DFT results

rhombohedral YZr3Al8 (space group R3m) | PBEsol | density of states within about 0.4 eV of the Fermi level: 0.408 states/eV per atom
orthorhombic Mg3V2O8 (space group Cmce) | LDA | computed widest gap near the Fermi level: 3.315 eV | computed gap between filled and empty levels: 3.315 eV; vs experiment: optical gap = 3.85 eV (fundamental absorption boundary, optical absorption)
tetragonal VSiSb(1 0 0) slab (space group P4/nmm), 8.8 Å film | HSE06 | computed band gap: 0.0 eV
cubic NbCr4Ga (space group F-43m), point defect Cr(Ga)^{×}, 24-atom cell | AM05 | density of states within about 0.4 eV of the Fermi level: 0.784 states/eV per atom | spin polarisation near the Fermi level: 7.11 % | net spin moment of the cell: 1.163 μB | largest spin moment on one atom: 1.222 μB